Compound; Space group; Theory; Electron effective mass [electron masses]
Cs4Zr3Se14; #15; r2SCAN+rVV10; 1.50